DFT results

Compound; System; Functional; Remark; Shortest H···H distance between the molecule and an inhibitor [angstrom]; Precursor Hf height above the top non-hydrogen atom of the undisturbed layer [angstrom]; net Bader charge of the adsorbed molecule [e]
bare W(110); "dichlorobis(cyclopentadienyl)hafnium adsorbed on a full inhibitor layer of butanethiol (bound by BuSH → C4H9S* + ½ H2; 6.1 per nm²), less one molecule per cell,, 1.48 nm² cell"; r²SCAN+rVV10; the reference layer relaxed to a lower form; 2.14; 2.5; -0.02